Simulation summary

At the r²SCAN+rVV10 level, neutral antisite Pt on the Si sublattice (next to 3 Ir, 1 Pt and 5 Zr) in Zr2IrPtSi2 [Pmn2_1] (24-atom cell) shows a density of states within about 0.4 eV of the Fermi level of 0.490 states/eV per atom.
According to PBEsol, MgCdPbHgSe4 [I-4] has a shear modulus (Hill average) of 4.87 GPa, a Young's modulus (Hill average) of 14.10 GPa, a highest zone-centre vibration of the computed cell of 259.0 cm⁻¹, a Poisson's ratio (Hill average) of 0.448, a longitudinal speed of sound in a polycrystal of 2.954 km/s and a transverse speed of sound in a polycrystal of 0.907 km/s.
According to AM05, Mo2V3Co [R-3m] has a density of states within about 0.4 eV of the Fermi level of 1.306 states/eV per atom.
According to PBEsol, Cu-site Ag in Pd3CuGa2 [C2/c] (1 in 4) has a density of states within about 0.4 eV of the Fermi level of 0.265 states/eV per atom.
At the r²SCAN level, a film, in (100) orientation, of FePt2Ni (about 9 Å thick) shows a density of states within about 0.2 eV of the Fermi level of 0.804 states/eV per atom, a spin polarisation near the Fermi level of -54.16 % and a largest spin moment on one atom of 3.461 μB.
According to rev-vdW-DF2, the (11-20) surface plane of HfZr2TiN4 [P3m1] (7.7 Å film) has a density of states within about 0.2 eV of the Fermi level of 0.520 states/eV per atom.
At the r²SCAN level, Ti4TaCo3 [P4/mmm] shows a lattice constant a of 2.995 Å, a lattice constant c of 12.50 Å, a density of 8.137 g/cm³, a mean distance to the nearest neighbour of 2.594 Å and a mean distance from Ta to its 8 nearest neighbours of 2.849 Å.
At the r²SCAN level, the (010) surface plane of Ba2CN2I2 [C2/m] (9.5 Å film) shows an electron affinity of 1.4 eV.
According to r²SCAN, AgGeSiP3 [Cm] has a calculated band gap of 0.0 eV.
According to rMS-RPBEl, the (10-10) surface plane of Mg5Bi [P-62m] (19.2 Å film) has a density of states within about 0.2 eV of the Fermi level of 0.501 states/eV per atom.
According to r²SCAN+D3(BJ), Se-site N in 2H-niobium(IV) selenide (1 in 16) has a lattice constant a of 3.433 Å, a lattice constant c of 12.89 Å, a mean distance from the doped site to its 3 nearest neighbours of 2.018 Å and a change in volume per atom of -1.442 %.
According to r²SCAN+SOC, the (110) surface plane of AgInSn3 [C2/m] (12.7 Å film) has a work function of 4.2 eV.
At the LDA level, the (010) surface plane of Mg2C3 (dimagnesium tricarbide) [C2/m] (9.3 Å film) shows an electron affinity of 2.8 eV.
According to HSE06, the (001) surface of MnPt3Cu [Cmcm] (3.9 Å film) (remark: not the ground state) has a net magnetic moment of 1.1 μB per atom.
According to r²SCAN, Mo-site Fe in MoNi2Si3 [Pmc2_1] (1 in 4) has a lattice constant a of 3.404 Å, a lattice constant b of 8.597 Å, a lattice constant c of 5.163 Å, a mean distance from the doped site to its 10 nearest neighbours of 2.552 Å and a change in volume per atom of -1.457 %.
At the WC level, the (100) surface of NbMo [P4/nmm] (9.0 Å film) (remark: doubtful) shows a density of states within about 0.2 eV of the Fermi level of 0.918 states/eV per atom.
At the LDA level, the (110) surface plane of Ti2MoNi [P4/mmm] (4.4 Å film) (remark: doubtful: it includes the strain energy of another functional's geometry) shows a surface energy of 2.3 J/m².
At the PBEsol level, neutral antisite Al on the Ga sublattice (site 1 of 2) in Ir4Ga3Al [P4/mmm] (32-atom cell, from the pure elements) shows a formation energy of -1.0 eV.
At the PET-OMat-S (machine-learned potential) level, Ir4Rh [R-3m] shows a formation energy of 0.0 eV per atom.
At the SCAN level, neutral antisite Ge on the Si sublattice in Sn3Ge7Si2 [C2] (36-atom cell) shows a density of states within about 0.4 eV of the Fermi level of 0.062 states/eV per atom.
At the SCAN+rVV10 level, Nb-site Cr in Ta2NbWC3 [R3m] (1 in 4) (remark: doubtful: it includes the strain energy of another functional's geometry) shows a substitution energy of 1.9 eV.
According to PBEsol, the (100) surface plane of ScNi2P2 [I4/mmm] (7.4 Å film) has a work function of 4.3 eV.
At the HSE06 level, the (110) surface of LuZn2 [Imma] (9.1 Å film) (remark: doubtful: it includes the strain energy of another functional's geometry) shows a surface energy of 1.5 J/m².
At the r²SCAN level, the (11-20) surface plane of RbY2TlS4 [P-6m2] (10.0 Å film) shows an electron affinity of 2.0 eV.